Relaxed structures from a DFT study of Si on C's site next to a vacancy of C in SiC (P63mc)

They can include metastable forms and reference structures, such as a clean host or a free molecule. Learned potentials proposed many of the starting structures, and made any amorphous part.

A periodic cell (C198Si201), relaxed in r2SCAN:
399
Lattice="15.3893 0 0 -7.6947 13.3275 0 0 0 20.1545" pbc="T T T"
Si 6.155 -0.001 0
Si 9.233 -0.001 0
Si 1.538 2.663 0.001
Si 4.617 2.665 0.002
Si 7.694 2.666 0.003
Si 10.771 2.665 0.002
Si 13.85 2.663 0.001
Si 6.156 5.331 0.002
Si 9.232 5.331 0.002
Si 7.694 7.994 -0.001
Si 6.155 10.657 0.002
Si 9.233 10.657 0.002
Si -4.617 13.323 0.003
Si 4.616 13.323 0.003
Si 7.694 13.321 0.006
C -0.001 0 1.892
C 3.077 0.001 1.889
C 6.155 0.004 1.888
C 9.233 0.004 1.888
C 12.311 0.001 1.889
C -1.54 2.668 1.888
C 1.539 2.668 1.888
C 4.617 2.67 1.888
C 7.694 2.669 1.891
C 10.771 2.67 1.888
C -3.08 5.336 1.885
C -0.001 5.338 1.882
C 3.078 5.336 1.885
C 6.155 5.334 1.89
C 9.233 5.334 1.89
C -4.617 8 1.886
C -1.542 8.004 1.877
C 1.541 8.004 1.877
C 4.616 8 1.886
C 7.694 7.999 1.889
C -6.157 10.664 1.891
C -3.08 10.665 1.884
C -0.001 10.667 1.881
C 3.078 10.665 1.884
C 6.155 10.664 1.891
Si -0.001 1.779 2.517
Si 3.08 1.779 2.514
Si 6.155 1.781 2.519
Si 9.233 1.781 2.519
Si 12.308 1.779 2.514
Si -1.541 4.448 2.511
Si 1.54 4.448 2.511
Si 4.616 4.447 2.519
Si 7.694 4.447 2.522
Si 10.772 4.447 2.519
Si -3.078 7.113 2.515
Si -0.001 7.122 2.501
Si 3.077 7.113 2.515
Si 6.155 7.112 2.519
Si 9.233 7.112 2.519
Si -4.617 9.777 2.518
Si -1.54 9.781 2.511
Si 1.539 9.781 2.511
Si 4.616 9.777 2.518
Si 7.694 9.776 2.521
Si -6.156 12.441 2.522
Si -3.078 12.443 2.517
Si -0.001 12.444 2.516
Si 3.077 12.443 2.517
Si 6.155 12.441 2.522
C -0.001 1.784 4.411
C 3.083 1.782 4.405
C 6.156 1.786 4.414
C 9.232 1.786 4.414
C 12.305 1.782 4.405
C -1.539 4.454 4.403
C 1.538 4.454 4.403
C 4.615 4.451 4.416
C 7.694 4.451 4.418
C 10.773 4.451 4.416
C -3.077 7.117 4.411
C -0.001 7.139 4.385
C 3.076 7.117 4.411
C 6.155 7.114 4.415
C 9.233 7.114 4.415
C -4.617 9.781 4.414
C -1.54 9.791 4.404
C 1.539 9.791 4.404
C 4.616 9.781 4.414
C 7.694 9.779 4.417
C -6.157 12.446 4.418
C -3.079 12.45 4.411
C 3.078 12.45 4.411
C 6.156 12.446 4.418
C -0.001 12.451 4.41
Si -0.001 0.009 5.042
Si 3.078 0.009 5.036
Si 6.155 0.01 5.035
Si 9.233 0.01 5.035
Si 12.31 0.009 5.036
Si 1.547 2.671 5.018
Si 4.617 2.673 5.037
Si 7.694 2.674 5.038
Si 10.771 2.673 5.037
Si 13.841 2.671 5.018
Si -3.076 5.34 5.037
Si 3.075 5.34 5.037
Si 6.154 5.339 5.041
Si 9.234 5.339 5.041
Si -0.001 5.368 4.996
Si -4.617 8.003 5.036
Si -1.539 8.017 5.023
Si 1.538 8.017 5.023
Si 4.616 8.003 5.036
Si 7.694 8.002 5.039
Si -6.156 10.669 5.039
Si -3.079 10.676 5.031
Si -0.001 10.677 5.03
Si 3.078 10.676 5.031
Si 6.155 10.669 5.039
C -0.001 0.012 6.936
C 3.077 0.014 6.926
C 6.155 0.014 6.925
C 9.233 0.014 6.925
C 12.312 0.014 6.926
C 1.552 2.674 6.9
C 4.618 2.675 6.927
C 7.694 2.675 6.927
C 10.771 2.675 6.927
C 13.837 2.674 6.9
C -3.073 5.342 6.93
C 3.072 5.342 6.93
C 6.153 5.34 6.933
C 9.235 5.34 6.933
C -0.001 5.403 6.859
C -4.618 8.005 6.926
C -1.542 8.031 6.908
C 1.541 8.031 6.908
C 4.617 8.005 6.926
C 7.694 8.002 6.928
C -6.157 10.67 6.929
C -3.081 10.683 6.917
C -0.001 10.685 6.919
C 3.08 10.683 6.917
C 6.156 10.67 6.929
Si -0.001 3.616 7.402
Si -1.538 6.261 7.539
Si 1.537 6.261 7.539
Si -3.086 8.911 7.543
Si -0.001 8.912 7.543
Si 3.085 8.911 7.543
Si 1.54 0.904 7.561
Si 4.616 0.899 7.559
Si 7.694 0.899 7.558
Si 10.772 0.899 7.559
Si 13.848 0.904 7.561
Si 3.08 3.562 7.563
Si 6.157 3.561 7.56
Si 9.232 3.561 7.56
Si 12.308 3.562 7.563
Si 4.61 6.227 7.564
Si 7.694 6.226 7.563
Si 10.778 6.227 7.564
Si 6.156 8.891 7.558
Si 9.232 8.891 7.558
Si -4.619 11.564 7.555
Si -1.541 11.567 7.553
Si 1.54 11.567 7.553
Si 4.618 11.564 7.555
Si 7.694 11.558 7.561
C -1.594 6.339 9.419
C 1.593 6.339 9.419
C -3.113 8.94 9.433
C -0.001 8.92 9.443
C 3.112 8.94 9.433
C 1.562 0.852 9.461
C 4.62 0.894 9.458
C 7.694 0.897 9.456
C 10.768 0.894 9.458
C 13.826 0.852 9.461
C 3.142 3.558 9.463
C 6.172 3.56 9.458
C 9.216 3.56 9.458
C 12.246 3.558 9.463
C 4.609 6.223 9.464
C 7.694 6.222 9.46
C 10.779 6.223 9.464
C 6.159 8.886 9.454
C 9.229 8.886 9.454
C 7.694 11.549 9.456
C -4.62 11.554 9.451
C -1.542 11.567 9.451
C 1.541 11.567 9.451
C 4.619 11.554 9.451
Si -0.001 3.753 9.634
Si -1.59 8.087 10.048
Si 1.589 8.087 10.048
Si 6.158 0.01 10.08
Si 9.231 0.01 10.08
Si 4.652 2.67 10.085
Si 7.694 2.672 10.081
Si 10.736 2.67 10.085
Si -3.051 5.344 10.079
Si 3.05 5.344 10.079
Si 6.151 5.335 10.08
Si 9.238 5.335 10.08
Si -4.619 8.004 10.073
Si 4.618 8.004 10.073
Si 7.694 7.996 10.078
Si -6.156 10.66 10.077
Si -3.087 10.688 10.074
Si 0 10.689 10.073
Si 3.086 10.688 10.074
Si 6.155 10.66 10.077
Si -4.602 13.309 10.084
Si 4.601 13.309 10.084
Si 7.694 13.322 10.085
Si 1.722 2.566 10.186
Si 13.666 2.566 10.186
Si -0.001 5.854 10.303
C -1.578 8.066 11.939
C 1.577 8.066 11.939
C 6.155 0.008 11.972
C 9.234 0.008 11.972
C 4.613 2.658 11.98
C 7.694 2.667 11.971
C 10.775 2.658 11.98
C -2.957 5.316 11.972
C 2.956 5.316 11.972
C 6.13 5.325 11.97
C 9.258 5.325 11.97
C -4.607 7.983 11.963
C 4.606 7.983 11.963
C 7.694 7.984 11.968
C 6.151 10.643 11.967
C 9.237 10.643 11.967
C -3.083 10.676 11.965
C -0.001 10.683 11.964
C 3.082 10.676 11.965
C -4.61 13.308 11.978
C 4.609 13.308 11.978
C 7.694 13.284 11.974
C 1.574 2.571 12.056
C 13.814 2.571 12.056
Si -0.001 7.165 12.393
Si -0.001 1.707 12.625
Si 6.158 1.781 12.608
Si 9.23 1.781 12.608
Si 4.567 4.432 12.605
Si 7.694 4.439 12.601
Si 10.821 4.432 12.605
Si -3.053 7.105 12.589
Si 3.052 7.105 12.59
Si 6.148 7.102 12.596
Si 9.241 7.102 12.596
Si -4.609 9.763 12.596
Si -1.544 9.805 12.597
Si 1.543 9.805 12.597
Si 4.608 9.763 12.596
Si 7.694 9.76 12.597
Si -6.149 12.414 12.605
Si -3.074 12.436 12.605
Si 3.073 12.436 12.605
Si 6.148 12.414 12.605
Si 0 12.451 12.6
Si 3.108 1.735 12.655
Si 12.281 1.735 12.655
Si -1.409 4.33 12.679
Si 1.408 4.33 12.679
C -0.001 7.053 14.382
C -0.001 1.749 14.518
C 3.096 1.749 14.534
C 12.292 1.749 14.534
C 6.158 1.773 14.502
C 9.23 1.773 14.502
C -1.545 4.403 14.547
C 1.543 4.403 14.547
C 4.608 4.432 14.497
C 7.694 4.438 14.495
C 10.78 4.432 14.497
C -3.076 7.092 14.483
C 3.074 7.092 14.483
C 6.153 7.1 14.491
C 9.235 7.1 14.491
C -4.612 9.762 14.492
C -1.534 9.766 14.488
C 1.533 9.766 14.488
C 4.611 9.762 14.492
C 7.694 9.763 14.494
C -6.152 12.424 14.501
C -3.072 12.427 14.5
C -0.001 12.436 14.496
C 3.071 12.427 14.5
C 6.151 12.424 14.501
Si 1.544 2.63 15.147
Si 13.844 2.63 15.147
Si 4.622 2.656 15.135
Si 7.694 2.662 15.123
Si 10.767 2.656 15.135
Si -0.001 5.308 15.117
Si 3.075 5.318 15.124
Si 6.152 5.324 15.114
Si 9.236 5.324 15.114
Si 12.313 5.318 15.124
Si -1.528 7.972 15.072
Si 1.527 7.972 15.072
Si 4.611 7.985 15.111
Si 7.694 7.986 15.115
Si 10.777 7.985 15.111
Si -3.073 10.649 15.117
Si 3.072 10.649 15.117
Si 6.153 10.647 15.118
Si 9.236 10.647 15.118
Si -0.001 10.657 15.115
Si -4.61 13.305 15.136
Si -1.538 13.322 15.122
Si 1.536 13.322 15.122
Si 4.609 13.305 15.136
Si 7.694 13.304 15.131
C 1.539 2.648 17.027
C 13.849 2.648 17.027
C 4.619 2.661 17.018
C 7.694 2.662 17.011
C 10.769 2.661 17.018
C -0.001 5.327 17.006
C 3.078 5.325 17.011
C 6.154 5.325 17.005
C 9.234 5.325 17.005
C 12.31 5.325 17.011
C -1.53 7.983 16.976
C 1.529 7.983 16.976
C 4.614 7.987 17.001
C 7.694 7.988 17.004
C 10.774 7.987 17.001
C -3.076 10.653 17.004
C -0.001 10.658 17.002
C 3.075 10.653 17.004
C 6.154 10.651 17.007
C 9.234 10.651 17.007
C -4.616 13.313 17.02
C -1.539 13.323 17.01
C 1.538 13.323 17.01
C 4.615 13.313 17.02
C 7.694 13.312 17.017
Si 1.538 0.873 17.65
Si 4.617 0.882 17.643
Si 7.694 0.885 17.64
Si 10.771 0.882 17.643
Si 13.85 0.873 17.65
Si -0.001 3.546 17.641
Si 3.077 3.548 17.643
Si 12.311 3.548 17.643
Si 6.156 3.551 17.642
Si 9.232 3.551 17.642
Si -1.538 6.215 17.631
Si 1.537 6.215 17.631
Si 4.616 6.214 17.637
Si 7.694 6.213 17.635
Si 10.772 6.214 17.637
Si -3.072 8.874 17.621
Si -0.001 8.877 17.62
Si 3.071 8.874 17.621
Si 6.153 8.876 17.635
Si 9.235 8.876 17.635
Si -4.616 11.538 17.641
Si -1.539 11.545 17.635
Si 1.538 11.545 17.635
Si 4.615 11.538 17.641
Si 7.694 11.537 17.641
C 1.538 0.882 19.54
C 4.616 0.887 19.536
C 7.694 0.888 19.534
C 10.772 0.887 19.536
C 13.85 0.882 19.54
C -0.001 3.553 19.534
C 3.077 3.552 19.536
C 6.156 3.554 19.535
C 9.232 3.554 19.535
C 12.311 3.552 19.536
C -1.54 6.219 19.526
C 1.539 6.219 19.526
C 4.618 6.218 19.531
C 7.694 6.217 19.531
C 10.771 6.218 19.531
C -3.076 8.881 19.52
C -0.001 8.883 19.519
C 3.075 8.881 19.52
C 6.155 8.881 19.53
C 9.233 8.881 19.53
C -4.618 11.545 19.534
C -1.54 11.55 19.529
C 1.539 11.55 19.529
C 4.616 11.545 19.534
C 7.694 11.544 19.535
Si -0.001 5.332 20.15
Si -1.54 7.997 20.145
Si 1.539 7.997 20.145
Si -0.001 10.66 20.147
Si -3.079 5.332 20.152
Si 3.078 5.332 20.152
Si -4.616 7.995 20.151
Si 4.615 7.995 20.151
Si -3.078 10.658 20.15
Si 3.076 10.658 20.15
